## Bi(IO3)(SeO4) (P21/c)
r2SCAN+rVV10 results
density: 6.48 g/cm³
energy above competing phases: -17 meV/atom
cohesive energy: 3.47 eV/atom

## orthorhombic Tl2LaBr5 (Pnma, #62)
r2SCAN+rVV10 results
density: 6.14 g/cm³
energy above competing phases: -28 meV/atom
cohesive energy: 3.70 eV/atom
experiment: Tl2LaBr5 (Pnma): density 5.98 g/cm³ (single crystal, Ce-doped)

## triclinic Sc6Si10O29 (P-1, #2)
r2SCAN results
density: 3.26 g/cm³
energy above competing phases: 27 meV/atom
cohesive energy: 6.71 eV/atom

## monoclinic Sc4NbV3Ir8Sb8 (C2, #5)
r2SCAN results
density: 10.30 g/cm³
energy above competing phases: 0 meV/atom
cohesive energy: 5.58 eV/atom

## Ra4SnBi (P4/mmm)
r2SCAN results
density: 6.33 g/cm³
cohesive energy: 2.62 eV/atom
states at Fermi level: 0.278 per eV per atom

## CuBeF4 (Pnma)
r2SCAN+U+rVV10 results
density: 3.77 g/cm³
energy above competing phases: 33 meV/atom

## cubic NaBi2NbO6 (Pa-3, #205)
r2SCAN+U results
density: 6.62 g/cm³
energy above competing phases: 64 meV/atom

## rhombohedral ZnBPO (R3m, #160)
r2SCAN results
density: 4.27 g/cm³
energy above competing phases: 213 meV/atom
cohesive energy: 4.51 eV/atom

## tetragonal Tb2MnVO8 (I-4m2, #119)
r2SCAN+rVV10 results
density: 5.79 g/cm³
energy above competing phases: 38 meV/atom

## rhombohedral ZnB4P4 (R-3m, #166)
r2SCAN results
density: 3.37 g/cm³
cohesive energy: 4.71 eV/atom
states at Fermi level: 0.184 per eV per atom

## tetragonal K5Sr2O2 (P4/mmm, #123)
BEEF-vdW results
density: 1.48 g/cm³
states at Fermi level: 0.46 per eV per atom

## rhombohedral LiUF6 (R-3, #148)
r2SCAN+U results
density: 5.28 g/cm³
energy above competing phases: -66 meV/atom